Calculated properties

hybrid DFT (HSE06) predicts that substitutional vanadium on the aluminum site in 2H-AlN has a nearest-neighbour distance dNN of V (neighbour: N), charge +2 of 1.81 Å, a magnitude of the V displacement from its lattice site for defect charge +2 of 0.01 Å, a nearest-neighbour distance dNN of V (neighbour: N), charge +1 of 1.86 Å, a magnitude of the V displacement from its lattice site for defect charge +1 of 0.05 Å, a nearest-neighbour distance dNN of V (neighbour: N), charge 0 of 1.95 Å and a magnitude of the V displacement from its lattice site for defect charge 0 of 0.06 Å.

hybrid DFT (HSE06) gives substitutional vanadium on the indium site in w-InN a nearest-neighbour distance dNN of V (neighbour: N), charge +2 of 1.83 Å and a magnitude of the V displacement from its lattice site for defect charge +2 of 0.01 Å.

DD-RSH-CAM gives substitutional vanadium on the gallium site in wurtzite GaN (space group P6₃mc) a nearest-neighbour distance dNN of V (neighbour: N), charge +2 of 1.79 Å, a magnitude of the V displacement from its lattice site for defect charge +2 of 0.02 Å, a nearest-neighbour distance dNN of V (neighbour: N), charge +1 of 1.87 Å, a magnitude of the V displacement from its lattice site for defect charge +1 of 0.03 Å, a nearest-neighbour distance dNN of V (neighbour: N), charge 0 of 1.96 Å and a magnitude of the V displacement from its lattice site for defect charge 0 of 0.03 Å.